DFT results

## cubic HgLiRbKF6 (space group No. 216)
SevenNet-0 (machine-learned potential) results
enthalpy of formation: -2.18 eV/atom

## TiTa2NbCo8 (space group Pmm2), neutral Co-on-Ta antisite (next to 12 Co, 2 Nb and 2 Ta), 24-atom cell
r²SCAN+rVV10 results
DOS within ~0.4 eV of E_F: 1.143 states/eV per atom
spin polarization near E_F: -15.87 %
cell spin magnetic moment: 24.16 μ_B
largest single-site spin moment (m_max): 1.784 μ_B

## tetragonal FeTaTi2 (space group No. 123), Ta_{Fe}^{×}, supercell of 32 atoms
r2SCAN results
average outward displacement of the defect's nearest neighbors: 0.069 Å
greatest distance moved by any host atom: 0.072 Å

## monoclinic Pt2S2SeTe (space group No. 8), V_{Se}^{×} (site 1 of 2), supercell of 36 atoms
MS-PBEl results
DOS within ~0.4 eV of E_F: 0.234 states/eV per atom